orthorhombic ordered Cd₀.₇₅Zn₀.₂₅Te (space group #38), uniaxial strain ε = -3% along [100] | PET-OMat-S+D3(BJ) (machine-learned potential) | lowest optical-branch frequency at the BZ center (negative for an imaginary mode): 18.18 cm-1
cubic FeCa₄ (space group #221) | PET-OMat-S (machine-learned potential) | lowest optical-branch frequency at the BZ center (negative for an imaginary mode): 58.57 cm-1